{"formula": "FrNiVF6", "sg": "Imma", "xc": "r²SCAN+U", "formation energy [eV per atom]": -2.93}
{"formula": "orthorhombic KAg2ZnF5", "sg": "Immm, #71", "xc": "r2SCAN", "formation energy [eV per atom]": -2.04}
{"formula": "tetragonal Cs2RbTl2Br7", "sg": "I4/mmm, #139", "xc": "r²SCAN+rVV10", "formation energy [eV per atom]": -1.36}
{"formula": "tetragonal Pd3PtCu4", "sg": "P4/mmm, #123", "xc": "r2SCAN", "formation energy [eV per atom]": -0.12}
{"formula": "tetragonal LaRh2GaSi", "sg": "I4mm, #107", "xc": "r2SCAN", "formation energy [eV per atom]": -1.04}
{"formula": "orthorhombic Mg2Rh3Ge", "sg": "Cmmm, #65", "xc": "r2SCAN", "formation energy [eV per atom]": -0.65}
{"formula": "rhombohedral CeMn2SnO6", "sg": "R3, #146", "xc": "r²SCAN+U", "formation energy [eV per atom]": -2.44}
{"formula": "orthorhombic AgAu6In", "sg": "Amm2, #38", "xc": "r2SCAN", "formation energy [eV per atom]": -0.08}
{"formula": "rhombohedral YbHfP2", "sg": "R-3m, #166", "xc": "r2SCAN", "formation energy [eV per atom]": -1.60}
{"formula": "LaPd4P2", "sg": "P42/mnm", "xc": "r2SCAN", "formation energy [eV per atom]": -0.89}
{"formula": "trigonal Hg3CrSe2F6", "sg": "P-3m1, #164", "xc": "r²SCAN+U+rVV10", "formation energy [eV per atom]": -1.64}
{"formula": "tetragonal YRu4B4", "sg": "P42/n, #86", "xc": "r2SCAN", "formation energy [eV per atom]": -0.52}
{"formula": "CsKC4N6", "sg": "C2/c", "xc": "r2SCAN", "formation energy [eV per atom]": -0.13}
{"formula": "trigonal Ca2SnTe3", "sg": "P-3m1, #164", "xc": "r²SCAN+rVV10", "formation energy [eV per atom]": -1.34}
{"formula": "rhombohedral C16H13N3O3", "sg": "R3, #146", "xc": "r²SCAN+rVV10", "formation energy [eV per atom]": -0.15}
{"formula": "tetragonal TiPd14In", "sg": "P4/mmm, #123", "xc": "r2SCAN", "formation energy [eV per atom]": -0.30}